First-principles data

Q: What does PBEsol ΔSCF on r2SCAN+rVV10 geometries give for a surface O atom (bonded to Si, and to Si of the adsorbate; 0.5 Å below the adsorbate-free surface's top heavy atom; one of 2 alike) beside the adsorbed product of the step O-H* + O-Si(SiCl3)Cl2* → (O)2Si(SiCl3)Cl* + HCl (earlier: Si2Cl6 binds at O-H and loses Cl as HCl; SiCl3 = trichlorosilyl) on amorphous SiO2 with a surface OH density of 4.1 nm⁻² (coverage 0.69 per nm²) (remark: its lab check passed, but had no case like this; one small patch, and a learned potential made the glass; the surface is metastable, as it has a lower form; the product may have lower forms)?
A: The O 1s XPS binding energy referred to the vacuum level of the surface before adsorption and calibrated to a single measured peak is 538.15 eV and the ΔBE(O 1s) vs. the substrate peak is -0.01 eV.